1. gas-phase reaction cyclo[C(CH3)CH2CH2CH2CH2CH] → cyclo[C(CH3)CH2CH2CH2CHCH] + H: a collision-limit estimate on ωB97M(2)//PBE0-D3(BJ) with Lindemann falloff (remark: not checked against measurements) log k upper limit (base 10, k in s⁻¹) at 300 °C and 100 Pa N$_{2}$ -15.0
2. gas-phase reaction CH3C(CH3)NCCH → CH3CNCCH + CH3: a collision-limit estimate on r²SCAN-D4//PBE0-D3(BJ) with Lindemann falloff (remark: not checked against measurements) log k upper limit (base 10, k in s⁻¹) at 300 °C and 100 Pa N$_{2}$ -13.9
3. gas-phase reaction CH3CCCCH → CH2CCCCH + H: a collision-limit estimate on PBE0-D3(BJ) with Lindemann falloff (remark: not checked against measurements) log k upper limit (base 10, k in s⁻¹) at 300 °C and 100 Pa N$_{2}$ -14.4
4. the gas-phase reaction CH3N(CH3)CHCH2 → CH3N(CH2)CHCH2 + H: a collision-limit estimate on ωB97M-V//PBE0-D3(BJ) with Lindemann falloff (remark: not checked against measurements) log k upper limit (base 10, k in s⁻¹) at 300 °C and 100 Pa N$_{2}$ -17.5
5. the gas-phase reaction Ni(CH2CHCH2)2 → Ni(CH2CHCH2) + CH2CHCH2: a collision-limit estimate on CCSD(T)//PBE0-D3(BJ) with Lindemann falloff (remark: not checked against measurements; a large T1 diagnostic; the program warned about an electronic state) log k upper limit (base 10, k in s⁻¹) at 300 °C and 100 Pa N$_{2}$ -14.1
6. gas-phase reaction MoOI2 → MoI2 + O: a collision-limit estimate on ωB97M(2)//PBE0-D3(BJ) with Lindemann falloff (remark: not checked against measurements) log k upper limit (base 10, k in s⁻¹) at 300 °C and 100 Pa N$_{2}$ -46.2
7. gas-phase reaction AlCl3 → AlCl2 + Cl: a collision-limit estimate on r²SCAN-D4//PBE0-D3(BJ) with Lindemann falloff (remark: not checked against measurements) log k upper limit (base 10, k in s⁻¹) at 300 °C and 100 Pa N$_{2}$ -29.1
8. the gas-phase reaction Ir(CH2CHCH2)(CO)3 → Ir(CH2CHCH2)(CO)2 + CO: a collision-limit estimate on CCSD(T)//PBE0-D3(BJ) with Lindemann falloff (remark: not checked against measurements) log k upper limit (base 10, k in s⁻¹) at 300 °C and 100 Pa N$_{2}$ 6.6